DFT results

pristine W(110), bis(cyclopentadienyl)dimethylhafnium adsorbed on a full inhibitor layer of bis(dimethylamino)dimethylsilane (bound by SiMe2(NMe2)2 → SiC4H12N* + C2H6N*; 1.3 per nm²), less one molecule per cell,, cell footprint 1.48 nm², gas pressure set to 10 Pa / transition-state theory on rev-vdW-DF2//r2SCAN+rVV10 (remark: not checked against measurements; with estimated vibrations) / log10 θ_mol,eq (fractional, non-reactive) at 250 °C: -0.1
dried non-crystalline SiO2 featuring exposed, strained Si sites and free OH groups at an areal density of 1.4 nm⁻², MoCl5 adsorbed on a full inhibitor layer of butanethiol (bound by BuSH → C4H9S* + H*; 0.7 per nm²), cell footprint 1.45 nm², gas pressure set to 10 Pa / transition-state theory on r2SCAN+rVV10 (remark: not checked against measurements; one patch of a glass that a learned potential made; the slab has a lower form; with estimated vibrations) / log10 θ_mol,eq (fractional, non-reactive) at 400 °C: -7.8
bare Cu(111), trimethoxy(phenyl)silane adsorbed, 1.48 nm² cell, gas at 10 Pa / transition-state theory on r2SCAN+rVV10 / log10 θ_mol,eq (fractional, non-reactive) at 250 °C: -0.8
amorphous HfO2 with 6.7 OH per nm², hexanethiol adsorbed, 1.19 nm² cell, gas at 10 Pa / transition-state theory on HSE06-D3(BJ)//r2SCAN+rVV10 (remark: not checked against measurements; one patch of a glass that a learned potential made) / log10 θ_mol,eq (fractional, non-reactive) at 250 °C: -0.9
β-Si3N4(0001) with mixed OH/NH termination (6.0 and 6.0 groups per nm², respectively), butanal adsorbed, cell footprint 1.50 nm², gas pressure set to 10 Pa / transition-state theory on ωB97M-V//r2SCAN+rVV10 (remark: not checked against measurements; the slab has a lower form) / log10 θ_mol,eq (fractional, non-reactive) at 250 °C: -5.8
clean TiN(100) surface, tricarbonyl(trimethylenemethane)ruthenium adsorbed on a full inhibitor layer of acetic acid (bound by AcOH → C2H3O2* + ½ H2; 5.6 per nm²), cell footprint 1.78 nm², gas pressure set to 10 Pa / transition-state theory on r2SCAN+rVV10 (remark: not checked against measurements; with estimated vibrations) / log10 θ_mol,eq (fractional, non-reactive) at 250 °C: -9.8
amorphous Al2O3 with 7.2 OH per 100 Å² of surface, dicarbonyl(methylcyclopentadienyl)(nitrosyl)molybdenum adsorbed on a full inhibitor layer of acetic acid (bound by AcOH + OH* → C2H3O2* + H2O; 5.4 per nm²), less one molecule per cell,, cell footprint 1.11 nm², gas pressure set to 10 Pa / transition-state theory on r2SCAN+rVV10 (remark: not checked against measurements; one patch of a glass that a learned potential made; the reference layer relaxed to a lower form; the slab has a lower form; with estimated vibrations) / log10 θ_mol,eq (fractional, non-reactive) at 250 °C: -6.2
Si(100)-(2×1), with one H on each dimer atom, tricarbonyl(2,3-dimethylbutadiene)ruthenium adsorbed, 1.18 nm² cell, gas at 10 Pa / transition-state theory on r2SCAN+rVV10 (remark: not checked against measurements) / log10 θ_mol,eq (fractional, non-reactive) at 250 °C: -9.4
bare Ru(0001), (cyclopentadienyl)tris(dimethylamido)hafnium adsorbed on a full inhibitor layer of methanethiol (bound by MeSH → CH3S* + ½ H2; 6.3 per nm²), less one molecule per cell,, 1.57 nm² cell, gas at 10 Pa / transition-state theory on optB88-vdW//r2SCAN+rVV10 (remark: not checked against measurements; with estimated vibrations) / log10 θ_mol,eq (fractional, non-reactive) at 250 °C: -7.6
Cu2O(100) with 5.6 bridging OH per nm² (a model of copper's native oxide), H2 adsorbed on a full inhibitor layer of 3-hexyne (bound by hexyne + H* → C6H11*; 2.8 per nm²), 1.43 nm² cell, gas at 10 Pa / transition-state theory on optB88-vdW//r2SCAN+rVV10 (remark: r2SCAN+rVV10 missed its lab check on layers' densities and losses) / log10 θ_mol,eq (fractional, non-reactive) at 250 °C: -7.9
bare Mo(110), hexafluoroacetylacetone (enol) adsorbed, 1.12 nm² cell, gas at 10 Pa / transition-state theory on rev-vdW-DF2//r2SCAN+rVV10 (remark: this method missed its lab check on desorption) / log10 θ_mol,eq (fractional, non-reactive) at 250 °C: 0.0
pristine Co(0001), bis(cyclopentadienyl)cobalt adsorbed on a full inhibitor layer of bis(dimethylamino)dimethylsilane (bound by SiMe2(NMe2)2 → SiC6H17N2* + ½ H2; 0.7 per nm²), cell footprint 1.47 nm², gas pressure set to 10 Pa / transition-state theory on rev-vdW-DF2//r2SCAN+rVV10 (remark: not checked against measurements; with estimated vibrations) / log10 θ_mol,eq (fractional, non-reactive) at 250 °C: -3.3